Crystal & Symmetry & Case & Method & Remark & Result \\
\hline
MoReS4 & Pmmn & sheet, 1 layer & PBE+D3(BJ) & - & mean nearest-neighbour distance 2.391 Å; geometric thickness (center to center of the outermost atoms) 3.304 Å; unit cell dimension a 3.101 Å; b-axis lattice constant 5.493 Å \\
zinc-blende ZnS (110) & F-43m, No. 216 & 3.8 Å thick film & DFT-r2SCAN & - & mean nearest-neighbour distance 2.245 Å; distance between the top and bottom atomic planes of the slab 2.187 Å; closest atom–atom distance 2.245 Å \\
2-MnP4 (010) & - & 21.7 Å thick film & DFT-PBE & doubtful & mean nearest-neighbour distance 2.209 Å; distance between the top and bottom atomic planes of the slab 19.93 Å; closest atom–atom distance 2.134 Å \\
MoTiSi4 (110) & F222, No. 22 & 4.0 Å thick film & DFT-PBEsol & - & mean nearest-neighbour distance 2.534 Å; distance between the top and bottom atomic planes of the slab 2.319 Å; closest atom–atom distance 2.490 Å \\
GaTi2 (10-10) & P63/mmc, No. 194 & 3.9 Å thick film & DFT-PBEsol & - & mean nearest-neighbour distance 2.590 Å; distance between the top and bottom atomic planes of the slab 2.558 Å; closest atom–atom distance 2.536 Å \\
W2MoS6 & Cm & sheet, 2 layers & r2SCAN+D3(BJ) & - & mean nearest-neighbour distance 2.402 Å; geometric thickness (center to center of the outermost atoms) 9.327 Å; average interlayer distance d 6.208 Å \\
IrO2 (001) & Pa-3, No. 205 & 4.9 Å thick film & DFT-PBEsol & - & mean nearest-neighbour distance 1.904 Å; distance between the top and bottom atomic planes of the slab 3.873 Å; closest atom–atom distance 1.869 Å \\
B2 TiRu (110) & - & 8.6 Å thick film & DFT-PBEsol & - & mean nearest-neighbour distance 2.577 Å; distance between the top and bottom atomic planes of the slab 6.474 Å; closest atom–atom distance 2.513 Å \\
AlInO3 (10-10) & P63/mmc, No. 194 & 8.5 Å thick film & DFT-PBEsol & - & mean nearest-neighbour distance 1.906 Å; distance between the top and bottom atomic planes of the slab 7.670 Å; closest atom–atom distance 1.751 Å \\
Zr2TeSe3 & - & sheet & DFT-PBEsol & - & mean nearest-neighbour distance 2.701 Å; geometric thickness (center to center of the outermost atoms) 3.446 Å; unit cell dimension a 3.767 Å; b-axis lattice constant 6.545 Å; mean interatomic distance between selenium and its 3 nearest neighbouring atoms 2.670 Å; mean interatomic distance between tellurium and its 3 nearest neighbouring atoms 2.903 Å \\
CSi3 & R3m & (11-20) surface, 5.1 Å film & DFT-PBE & - & mean nearest-neighbour distance 1.990 Å; distance between the top and bottom atomic planes of the slab 4.556 Å; closest atom–atom distance 1.817 Å \\
Al2CuCo (110) & P4/mmm, No. 123 & 8.2 Å thick film & DFT-PBE & - & mean nearest-neighbour distance 2.468 Å; distance between the top and bottom atomic planes of the slab 6.277 Å; closest atom–atom distance 2.387 Å \\
anhydrite (CaSO4) & - & (100)-oriented surface, 10.5 Å thick film & DFT-r2SCAN & - & mean nearest-neighbour distance 1.623 Å; distance between the top and bottom atomic planes of the slab 9.298 Å; closest atom–atom distance 1.457 Å \\
NiFe2O3 (001) & I4/mmm, No. 139 & 6.5 Å thick film & DFT-PBE & - & mean nearest-neighbour distance 2.081 Å; distance between the top and bottom atomic planes of the slab 4.553 Å; closest atom–atom distance 2.046 Å \\
VHf2S6 & C2/m, No. 12 & sheet, 1-layer slab & PBE+D3(BJ) & - & mean nearest-neighbour distance 2.458 Å; geometric thickness (center to center of the outermost atoms) 2.999 Å; unit cell dimension a 3.497 Å; b-axis lattice constant 18.16 Å \\
ReAg2Cl6 & R-3 & sheet, 1 layer & rev-vdW-DF2 & - & mean nearest-neighbour distance 2.441 Å; geometric thickness (center to center of the outermost atoms) 2.768 Å; unit cell dimension a 6.623 Å \\
AgNaClBr (11-20) & R3m, No. 160 & 6.2 Å thick film & DFT-PBE & - & mean nearest-neighbour distance 2.612 Å; distance between the top and bottom atomic planes of the slab 4.447 Å; closest atom–atom distance 2.480 Å \\
Zr2CN (10-10) & R-3m, No. 166 & 5.7 Å thick film & DFT-PBE & - & mean nearest-neighbour distance 2.102 Å; distance between the top and bottom atomic planes of the slab 4.287 Å; closest atom–atom distance 2.063 Å \\
Fe2AlSi (110) & Fm-3m, No. 225 & 7.9 Å thick film & DFT-PBEsol & doubtful & mean nearest-neighbour distance 2.388 Å; distance between the top and bottom atomic planes of the slab 6.325 Å; closest atom–atom distance 2.373 Å \\
MoSiC2 & P63mc & (11-20) surface, 7.8 Å film & DFT-PBE & - & mean nearest-neighbour distance 1.900 Å; distance between the top and bottom atomic planes of the slab 6.418 Å; closest atom–atom distance 1.817 Å \\
GaLi2PTe & - & (110) film, approximately 10 Å thick, indexed in the ordered unit cell, with Cu on the outermost Li sites & DFT-PBE & - & mean nearest-neighbour distance 2.479 Å; geometric thickness (center to center of the outermost atoms) 7.991 Å; distance from a substituted site to the nearest host atom in the film 2.303 Å \\
GeSSe & P3m1, No. 156 & sheet, 3L & r2SCAN+D3(BJ) & - & mean nearest-neighbour distance 2.465 Å; geometric thickness (center to center of the outermost atoms) 14.87 Å; average interlayer distance d 6.002 Å \\
Al6Cu2Ru (10-10) & P-3m1, No. 164 & 7.1 Å thick film & DFT-PBE & - & mean nearest-neighbour distance 2.462 Å; distance between the top and bottom atomic planes of the slab 5.847 Å; closest atom–atom distance 2.423 Å \\
TaHfN2 (11-20) & P-6m2, No. 187 & 6.1 Å thick film & DFT-PBE & - & mean nearest-neighbour distance 2.095 Å; distance between the top and bottom atomic planes of the slab 4.519 Å; closest atom–atom distance 2.003 Å \\
CsCl-type AlSc (110) & - & 16.6 Å thick film & DFT-PBEsol & - & mean nearest-neighbour distance 2.889 Å; distance between the top and bottom atomic planes of the slab 14.54 Å; closest atom–atom distance 2.857 Å \\
TaHfS2Te2 & P2/m, No. 10 & sheet, 2L & PBE+D3(BJ) & - & mean nearest-neighbour distance 2.600 Å; geometric thickness (center to center of the outermost atoms) 10.33 Å; average interlayer distance d 6.412 Å \\
VHfO4 (010) & Cmmm, No. 65 & 13.3 Å thick film & DFT-PBE & - & mean nearest-neighbour distance 1.940 Å; distance between the top and bottom atomic planes of the slab 12.50 Å; closest atom–atom distance 1.829 Å \\
GeSiO4 (110) & C2221, No. 20 & 10.2 Å thick film & DFT-PBE & - & mean nearest-neighbour distance 1.678 Å; distance between the top and bottom atomic planes of the slab 6.937 Å; closest atom–atom distance 1.641 Å \\
BeGeAs2 (11-20) & P3m1, No. 156 & 9.5 Å thick film & DFT-PBEsol & - & mean nearest-neighbour distance 2.269 Å; distance between the top and bottom atomic planes of the slab 7.988 Å; closest atom–atom distance 2.170 Å \\
orthorhombic Ag2SO4 (010) & - & 14.2 Å thick film & DFT-r2SCAN & - & mean nearest-neighbour distance 1.732 Å; distance between the top and bottom atomic planes of the slab 12.77 Å; closest atom–atom distance 1.474 Å \\
CoRh (11-20) & P-6m2, No. 187 & 6.6 Å thick film & DFT-PBE & - & mean nearest-neighbour distance 2.484 Å; distance between the top and bottom atomic planes of the slab 5.292 Å; closest atom–atom distance 2.402 Å \\
Cd3Sc (0001) & P63/mmc, No. 194 & 7.2 Å thick film & DFT-r2SCAN & - & mean nearest-neighbour distance 3.057 Å; distance between the top and bottom atomic planes of the slab 5.035 Å; closest atom–atom distance 3.024 Å \\